When the (331) facet of cubic ZnLiSb is calculated with DFT (r2SCAN), the γ_surf is 0.43 J m⁻².

We ran DFT-PBEsol on the (10-14) surface of Zr4O (R-3) and found that its γ_surf is 2.03 J m⁻².

We ran DFT (r2SCAN) on the (0001) surface of TiFe6Ge6 (P6/mmm) and found that its γ_surf is 1.28 J m⁻².

When the (100) surface of MgZr2Be2 (P4/mbm) is calculated with DFT (r2SCAN), the γ_surf is 1.92 J m⁻².

We ran DFT-PBEsol on the (10-12) surface of Sc3SiN2 (P63/mmc) and found that its γ_surf is 1.86 J m⁻².

We ran DFT (r2SCAN) on the (100) facet of δ′-SrSiO3 and found that its γ_surf is 0.85 J m⁻².

We ran DFT (r2SCAN) on the (20-1) facet of Ta3HfN6 (P21/m, no. 11) and found that its γ_surf is 1.37 J m⁻².

We ran DFT (r2SCAN) on the (2-10) facet of Cr12CdBa17S36 (P1, no. 1) (remark: may be polar) and found that its γ_surf is 0.65 J m⁻².

We ran DFT (r2SCAN) on the (110) facet of Ga3Ti5 (I4/mcm, no. 140) and found that its γ_surf is 2.09 J m⁻².

When the (100) facet of body-centered tetragonal In is calculated with DFT (r2SCAN), the γ_surf is 0.38 J m⁻². Experimentally, In (I4/mmm) has a mean surface energy of 0.674 J/m² (high temperature, near melting point).

We ran DFT (r2SCAN) on the (001) facet of Al2Au2La (P4/nmm, no. 129) and found that its γ_surf is 1.36 J m⁻².

We ran r²SCAN+rVV10 on the (021) surface of NiGa15Bi8P8 (C2) and found that its γ_surf is 0.76 J m⁻².